DFT results

When GaHgO6Sn2 [R3, rhombohedral] (under biaxial strain of +1% in the (0001) plane) is calculated with DFT-PBEsol, the unit-cell edge length a is 5.572 Å, the length of lattice vector c is 13.97 Å, the density is 8.005 g/cc, the mean nearest-neighbour distance is 2.085 Å, the minimum distance from O to its nearest neighbors is 2.001 Å and the maximum first-shell O–neighbour separation r_max is 2.265 Å.

When SSe3TiW [P3m1, trigonal] (under biaxial strain of -1.5% in the (0001) plane) is calculated with PBE+D3(BJ), the ε⊥ (normal to the (0001) plane) is 0.629 %.

When rubidium hexafluorogermanate (Rb2GeF6) [P-3m1, trigonal] is calculated with DFT-PBE, the me* is 0.65 m_0.

When ScFe3Co8Ga4 [R-3m] is calculated with DFT-PBE, the maximum local spin moment is 2.770 μ_B.

We ran GFN1-xTB (tight binding) on AlAs5Ga5Sb [P3m1, trigonal] and found that its elastic modulus C13 is 30.37 GPa, its elastic modulus C33 is 120.5 GPa and its elastic modulus C44 is 21.35 GPa.

We ran DFT-PBEsol on SbTe [Fm-3m, cubic] and found that its density is 6.826 g/cc, its mean nearest-neighbour distance is 3.119 Å, its unit-cell edge length a is 6.237 Å and its shortest distance between antimony and a neighbouring atom is 3.119 Å.

When Al2AsSb [R3m] is calculated with DFT-PBE, the bulk modulus B0 is 56 GPa.

We ran MACE-MPA-0 (machine-learned potential) on Al3As2Sb [P3m1, trigonal] and found that its lowest zone-center optical phonon frequency (negative if imaginary) is 55.24 cm-1.